According to r²SCAN+rVV10 with HSE06 band edges, the body-centered tetragonal In(110)/hexagonal MnTe(10-10) contact (remark: this method failed a lab check: a barrier's change between two metals on one substrate) has a Φ$_{Bn}$ of 0.609 eV and a Φ$_{Bp}$ of 0.456 eV.
At the r²SCAN+rVV10 with HSE06 band edges level, the bcc Na(110)/orthorhombic BaSiO$_3$(001) contact (remark: this method failed a lab check: a barrier's change between two metals on one substrate) shows a Φ$_{Bn}$ of 1.80 eV and a Φ$_{Bp}$ of 4.66 eV.